LDA predicts that Li2S [Pnma] has a reflectance at 58.4 nm by TDDFT of 4.1 %, a reflectance at 30.4 nm by TDDFT of 0.09 %, a depth of absorption at 58.4 nm by TDDFT of 31.9 nm and a depth of absorption at 30.4 nm by TDDFT of 648.5 nm.